Computed values

tetragonal CaSnSeS in I$\bar{4}$m2 / WC / alloy formation enthalpy from the P4/mmm parent compounds CaSnS$_{2}$ and CaSnSe$_{2}$ 9.098 meV atom⁻¹
cubic Cr$_{23}$C$_{6}$ in Fm$\bar{3}$m, point defect Re$_{\mathrm{Cr}}$ (12-fold site), 1 of 23 replaced / GGA-PBEsol / mean density of states in a window of roughly ±0.4 eV centred on E$_{F}$ 0.835 states/eV per atom
tetragonal CaIn$_{6}$Sn in P4/mmm / r2SCAN+D3(BJ) (remark: doubtful) / mean density of states in a window of roughly ±0.4 eV centred on E$_{F}$ 0.408 states/eV per atom
monoclinic Ta$_{2}$OsRu in C2 / r²SCAN / mean density of states in a window of roughly ±0.4 eV centred on E$_{F}$ 0.612 states/eV per atom / alloy formation enthalpy from the Imma parent compounds TaRu and TaOs -5.796 meV atom⁻¹
trigonal CsYSnCl$_{6}$ in P312 / SevenNet-0 (machine-learned potential) / average volume per atom 39.9 Å^3/atom
cubic AgAl in Fd$\bar{3}$m, (001) surface plane, 10.0 Å thick film / r2SCAN+D4 / E$_{vac}$ − E$_{F}$ 4.41 eV
monoclinic HfTa$_{4}$Nb$_{2}$C$_{7}$ in C2/m, neutral point defect V$_{\mathrm{C}}$ (next to 2 Hf, 1 Nb and 3 Ta), 28-atom simulation cell / DFT-LDA / mean density of states in a window of roughly ±0.4 eV centred on E$_{F}$ 0.337 states/eV per atom
hexagonal Mg$_{3}$Pd in P6$_{3}$cm, neutral point defect Mg$_{\mathrm{Pd}}$, Pd-rich environment, 24 atoms per supercell / GGA-PBEsol / defect formation energy 2.79 eV
monoclinic Y$_{2}$Cu$_{2}$O$_{5}$ in C2/m, (100) surface plane, 17.2 Å thick film / r2SCAN+D3(BJ) / E$_{vac}$ − E$_{F}$ 4.92 eV
tetragonal Ti$_{4}$RhAg in P4/mmm, (110) surface plane, 8.5 Å thick film / HISS / theoretical band gap 0.00 eV
tetragonal ScZr$_{3}$Sn$_{2}$ in P$\bar{4}$m2, point defect Si$_{\mathrm{Sn}}$, 1 of 8 replaced / r²SCAN / ΔE$_{sub}$ -0.39 eV
monoclinic ZnWO$_{4}$ in P2/c, point defect S$_{\mathrm{O}}$ (2-fold site), 1 of 16 replaced / HSE (remark: doubtful: it relaxed to a cell whose proportions differ from the given one's by over 8%) / ΔE$_{sub}$ 3.00 eV
tetragonal ordered Ta$_{2}$W$_{0.5}$Mo$_{0.5}$ in P4/mmm, (110) surface plane, 4.5 Å thick film / PET-MAD-S 1.6 (machine-learned potential) / specific surface energy 2.82 J m⁻²
Ta2WMo2S10 in Cm, sheet, 2 layers / r2SCAN+D3(BJ) / mean distance to the closest neighbouring atom 2.414 angstrom / thickness t measured between outermost atomic centres 9.186 angstrom / mean interlayer spacing ⟨d⟩ 6.056 angstrom
rhombohedral ordered In$_{0.5}$Ga$_{0.5}$S$_{0.25}$Te$_{0.75}$ in R3m, (11$\bar{2}$0) surface plane, 6.2 Å thick film / GGA-PBEsol / CBM depth below vacuum 4.32 eV
tetragonal ordered ZnSn$_{0.5}$Ge$_{0.5}$As$_{2}$ in I$\bar{4}$, (100) surface plane, 11.5 Å thick film / r2SCAN+D3(BJ) / theoretical band gap 0.60 eV
rhombohedral V$_{2}$AlC in R3m, (11$\bar{2}$0) surface plane, 4.3 Å thick film / r2SCAN+D3(BJ)-ATM / E$_{vac}$ − E$_{F}$ 4.12 eV
monoclinic Ni$_{2}$CuAl$_{3}$ in P2$_{1}$/m, neutral point defect V$_{\mathrm{Ni}}$ (site 1 of 2), relative to the pure elements, supercell of 24 atoms / DFT-LDA (remark: doubtful: it includes the strain energy of another functional's geometry) / defect formation energy 1.43 eV
hexagonal Zr$_{3}$Au$_{3}$Cu$_{2}$ in P$\bar{6}$2m / GGA-PBEsol (remark: without LO-TO splitting) / maximum zone-center phonon frequency (no LO-TO splitting) 225 cm^-1
MgPtGa3 in I4mm, (100) surface, 7.6 Å film / WC (remark: doubtful) / mean density of states in a window of roughly ±0.2 eV centred on E$_{F}$ 0.359 states/eV per atom
tetragonal ordered In$_{0.4}$Ga$_{0.4}$Al$_{0.2}$As in I$\bar{4}$m2, point defect Mg$_{\mathrm{In}}$, 1 of 6 replaced / GGA-PBEsol (remark: doubtful: it relaxed to a cell whose proportions differ from the given one's by over 8%) / ΔE$_{sub}$ 0.10 eV
hexagonal AuGa in P6$_{3}$/mmc, (11$\bar{2}$0) surface plane, 7.7 Å thick film / r2SCAN+SOC / E$_{vac}$ − E$_{F}$ 4.40 eV
monoclinic ordered In$_{0.625}$Al$_{0.375}$Sb in Pm, neutral point defect V$_{\mathrm{In}}$ (site 3 of 5), 32-atom simulation cell / r²SCAN / average outward displacement of the defect's nearest neighbors -0.305 angstrom / displacement d$_{max}$ of the most displaced host atom 0.401 angstrom
triclinic ordered Sr$_{0.7}$Ca$_{0.3}$ in P$\bar{1}$ / GGA-PBEsol / average volume per atom 48.3 Å^3/atom
tetragonal NbVMn$_{2}$ in P4/mmm / SevenNet-0 (machine-learned potential) / ΔH$_{f}$ -0.19 eV atom⁻¹
monoclinic La$_{6}$Pd$_{3}$PtGe$_{4}$ in C2 / r²SCAN / density ρ 7.623 g cm⁻³ / mean distance to the closest neighbouring atom 2.803 angstrom / a-axis lattice constant 6.211 angstrom / b 18.51 angstrom / lattice constant c 6.211 angstrom / β (conventional cell) 91.60 degrees
tetragonal TaTi$_{19}$Rh$_{12}$ in I4/mmm / TM / mean density of states in a window of roughly ±0.4 eV centred on E$_{F}$ 0.850 states/eV per atom
tetragonal TaIr$_{2}$ in I4$_{1}$/amd, (101) surface plane, 7.7 Å thick film / HSE (remark: doubtful: it includes the strain energy of another functional's geometry) / specific surface energy 3.54 J m⁻²
rhombohedral BaSrTlInI$_{6}$ in R3 / GGA-PBEsol (remark: doubtful) / electron band mass 0.93 mₑ
tetragonal TaCo$_{4}$Al$_{3}$ in I4/mmm, point defect Ga$_{\mathrm{Al}}$ (site 2 of 2), 1 of 12 replaced / HSE / mean density of states in a window of roughly ±0.4 eV centred on E$_{F}$ 0.269 states/eV per atom / spin polarisation near the Fermi level -18.09 % / total magnetization of the cell 10.46 μ_B / maximum atom-resolved spin moment 1.038 μ_B
Ba$_{2}$NiF$_{6}$, (0001)-oriented film, ~9 Å thick, indexed on the ordered crystal's axes / rVV10 / total magnetic moment per atom 0.22 μ_B/atom
Ba2MnReO6 in I4/mmm, neutral Ba vacancy, 30-atom cell, from the pure elements / GGA-PBEsol (remark: doubtful) / defect formation energy 4.64 eV